Simulation summary

WPd₄ in I4/m, No. 87
functional: PBEsol
minimum optical phonon frequency ω_min at the Γ point (imaginary modes negative): 129.0 cm⁻¹

Nb₂V₃Al in P6₃/mmc, No. 194
functional: PET-MAD-S 1.6 (machine-learned potential)
minimum optical phonon frequency ω_min at the Γ point (imaginary modes negative): 98.71 cm⁻¹

K₂PdNiH₆ in P3̄m1, No. 164
functional: PET-OMat-S (machine-learned potential)
minimum optical phonon frequency ω_min at the Γ point (imaginary modes negative): 59.18 cm⁻¹

Ca₂AuGe₂ in C2/m, No. 12
functional: PET-MAD-S 1.6 (machine-learned potential)
minimum optical phonon frequency ω_min at the Γ point (imaginary modes negative): 50.00 cm⁻¹

Ti3CrN4 in R-3m
functional: PBEsol
minimum optical phonon frequency ω_min at the Γ point (imaginary modes negative): 166.9 cm⁻¹

SrMgHfPt₂ in I4̄m2, No. 119
functional: PET-OMAD-S (machine-learned potential)
minimum optical phonon frequency ω_min at the Γ point (imaginary modes negative): 92.15 cm⁻¹

ScTe₂ in Immm, No. 71
functional: r2SCAN
minimum optical phonon frequency ω_min at the Γ point (imaginary modes negative): 58.72 cm⁻¹

Pt₃Au₂Cu₄ in C2/m, No. 12
functional: PET-OMat-S (machine-learned potential)
minimum optical phonon frequency ω_min at the Γ point (imaginary modes negative): 57.25 cm⁻¹

FeCoPd₂ in I4/mmm, No. 139
functional: PBEsol
minimum optical phonon frequency ω_min at the Γ point (imaginary modes negative): 124.0 cm⁻¹

In2Al3P5 in R3m
functional: PET-OMAD-S (machine-learned potential)
minimum optical phonon frequency ω_min at the Γ point (imaginary modes negative): 43.25 cm⁻¹

MgTi₂C in R3m, No. 160
functional: PET-OMAD-S (machine-learned potential)
minimum optical phonon frequency ω_min at the Γ point (imaginary modes negative): 118.2 cm⁻¹

La₂Au₂Al in P4/mbm, No. 127
functional: PBEsol
minimum optical phonon frequency ω_min at the Γ point (imaginary modes negative): 37.48 cm⁻¹

Mn2Fe3Pd in C2/m
functional: MACE-MPA-0 (machine-learned potential)
minimum optical phonon frequency ω_min at the Γ point (imaginary modes negative): 116.1 cm⁻¹

Pd₂AuBi₄ in R3̄m, No. 166
functional: MACE-MPA-0 (machine-learned potential)
minimum optical phonon frequency ω_min at the Γ point (imaginary modes negative): 36.11 cm⁻¹

BaPdO₃ in P6₃mc, No. 186
functional: SevenNet-0 (machine-learned potential)
minimum optical phonon frequency ω_min at the Γ point (imaginary modes negative): 57.45 cm⁻¹

Sc2Mo2C3 in C2/m
functional: PET-OMat-S (machine-learned potential)
minimum optical phonon frequency ω_min at the Γ point (imaginary modes negative): 157.1 cm⁻¹

ordered GeS₀.₂₅Se₀.₇₅ in P2₁/m, No. 11
functional: r2SCAN+rVV10
minimum optical phonon frequency ω_min at the Γ point (imaginary modes negative): 35.45 cm⁻¹

ordered In₀.₄Al₀.₆P₀.₈Sb₀.₂ in Cm, No. 8
functional: PBEsol
minimum optical phonon frequency ω_min at the Γ point (imaginary modes negative): 54.06 cm⁻¹

Sn₂PtS₆ in C2/m, No. 12
functional: SevenNet-l3i5+D3(BJ) (machine-learned potential)
minimum optical phonon frequency ω_min at the Γ point (imaginary modes negative): 62.51 cm⁻¹

Ag₅Se₄ in I4/m, No. 87
functional: PBEsol
minimum optical phonon frequency ω_min at the Γ point (imaginary modes negative): 27.79 cm⁻¹

ScZrRuIr in F4̄3m, No. 216
functional: PET-OMAD-S (machine-learned potential)
minimum optical phonon frequency ω_min at the Γ point (imaginary modes negative): 164.6 cm⁻¹

Ta₆W₅Mo in Immm, No. 71
functional: PBEsol
minimum optical phonon frequency ω_min at the Γ point (imaginary modes negative): 117.7 cm⁻¹

ordered Mg₀.₅Zn₀.₅Hf₀.₅Zr₀.₅ in P4mm, No. 99
functional: PET-OMat-S (machine-learned potential)
minimum optical phonon frequency ω_min at the Γ point (imaginary modes negative): 95.59 cm⁻¹

Ga4AlP4Sb in Cm
functional: PBEsol
minimum optical phonon frequency ω_min at the Γ point (imaginary modes negative): 57.85 cm⁻¹

Hf8Al in I4/mmm
functional: PBEsol
minimum optical phonon frequency ω_min at the Γ point (imaginary modes negative): 77.00 cm⁻¹

CrGe₂F₆ in P1̄, No. 2
functional: rVV10
minimum optical phonon frequency ω_min at the Γ point (imaginary modes negative): 54.16 cm⁻¹

ordered Mg₀.₂Zn₀.₈S₀.₈Se₀.₂ in Imm2, No. 44
functional: MACE-MPA-0 (machine-learned potential)
minimum optical phonon frequency ω_min at the Γ point (imaginary modes negative): 55.69 cm⁻¹

Mn₂Rh₃Ge in P3̄m1, No. 164
functional: r2SCAN
minimum optical phonon frequency ω_min at the Γ point (imaginary modes negative): 149.6 cm⁻¹

BaPtGa₃ in I4mm, No. 107
functional: PET-MAD-S 1.6 (machine-learned potential)
minimum optical phonon frequency ω_min at the Γ point (imaginary modes negative): 76.92 cm⁻¹

SrRhGa in P4/nmm, No. 129
functional: PET-MAD-S 1.6 (machine-learned potential)
minimum optical phonon frequency ω_min at the Γ point (imaginary modes negative): 99.33 cm⁻¹

Ba₂SnTe₃ in P3̄m1, No. 164
functional: PBEsol
minimum optical phonon frequency ω_min at the Γ point (imaginary modes negative): 41.95 cm⁻¹

CdZn3Se3Te in P3m1
functional: PET-OMat-S (machine-learned potential)
minimum optical phonon frequency ω_min at the Γ point (imaginary modes negative): 29.20 cm⁻¹